Q: What does r2SCAN+rVV10 give for a gain peak (mostly the O-H stretch of hydrogen-bonded OH bonded to two Hf; the higher in wavenumber of 2 such) in the infrared difference spectrum (after less before, reacting groups only, field normal to the surface, 20 cm-1 line width) of the step O-H* + HfI4 → O-HfI3* + HI on hydroxylated monoclinic HfO2(-111) slab carrying 2.3 bridging and 2.3 terminal OH groups per square nanometer (1.3 nm² cell) (remark: not checked against measurements; the product may have lower forms)?
A: The IR intensity increase ΔI per cell, as one line of the same peak height is 12 km/mol.

Q: What does rev-vdW-DF2 give for the elementary step Ta(CH3)2(ads) + H(ads) → Ta(CH3)(ads) + CH4(ads) on the Si-terminated (10-12) surface of TaSi2 (remark: this method puts whole depositions too far uphill)?
A: The reaction energy for separately adsorbed reactants and products is -0.29 eV.

Q: What does HSE06 + Boltzmann transport with a constant mean free path give for C49 HfSi2 (Cmcm) (r2SCAN structure, axes c < a < b) (remark: not checked against measurements)?
A: The three-axis average of the transverse orbital MR at a field-mean free path product of 100 T nm is 2.0 %, the three-axis average of the transverse orbital MR at a field-mean free path product of 1000 T nm is 55 %, the orbital Δρ/ρ (B ∥ I, three-axis average, Bℓ = 100 T nm) is 1.2 % and the orbital Δρ/ρ (B ∥ I, three-axis average, Bℓ = 1000 T nm) is 30 %.

Q: What does detailed balance with unit sticking on r2SCAN+rVV10//rev-vdW-DF2 give for SiH3CH3 adsorbed on Si-terminated PtSi(011) (axes b < a < c) (remark: the same calculation in rev-vdW-DF2 missed its lab check on binding energies)?
A: The log10 of the thermal desorption rate constant k_des in s⁻¹ at 200 °C is 11.7, the log10 of the thermal desorption rate constant k_des in s⁻¹ at 300 °C is 12.2 and the log10 of the thermal desorption rate constant k_des in s⁻¹ at 400 °C is 12.4.